Calculated properties

Calculations on Si vacancy in CaSi2 (space group R-3m) (site of multiplicity 6 and symmetry 3m, lowest such form found) with RPBE + dilute-defect thermodynamics (remark: the same calculation in r2SCAN missed its lab check on diffusion in compounds) yield an effective formation energy at 300 °C in the stoichiometric crystal of 0.81 eV, an apparent defect formation energy at 300 °C, 0.2 at.% excess Ca of 0.00 eV and an apparent defect formation energy at 300 °C, 0.2 at.% excess Si of 1.22 eV.
With RPBE + dilute-defect thermodynamics, we obtain for a vacant Si site (VSi) in Pd2Si (space group P-62m) (site symmetry -62m, multiplicity 1) (remark: the same calculation in r2SCAN missed its lab check on diffusion in compounds; the crystal distorts easily, so it may depend on the cell) an effective formation energy at 300 °C in the stoichiometric crystal of 1.72 eV, an apparent defect formation energy at 300 °C, 0.2 at.% excess Pd of 0.76 eV and an apparent defect formation energy at 300 °C, 0.2 at.% excess Si of 2.27 eV.
With r2SCAN + dilute-defect thermodynamics, we obtain for a vacant Al site (VAl) in AlAu (space group P21/m) (mult. 2, site sym. m, lowest such form obtained, beta = 92°) (remark: this method missed its lab check on diffusion in compounds) an effective formation energy at 300 °C in the stoichiometric crystal of 0.79 eV, an apparent defect formation energy at 300 °C, 0.2 at.% excess Al of 1.22 eV and an apparent defect formation energy at 300 °C, 0.2 at.% excess Au of 0.23 eV.
Calculations on a vacant Zr site (VZr) in Al3Zr4 (space group P6/mmm) (multiplicity 2, site-symmetry group -6m2) with r2SCAN + dilute-defect thermodynamics (remark: this method missed its lab check on diffusion in compounds; uses lower magnetic states in which it wasn't relaxed) yield an effective formation energy at 300 °C in the stoichiometric crystal of 3.83 eV, an apparent defect formation energy at 300 °C, 0.2 at.% excess Al of 3.15 eV and an apparent defect formation energy at 300 °C, 0.2 at.% excess Zr of 4.51 eV.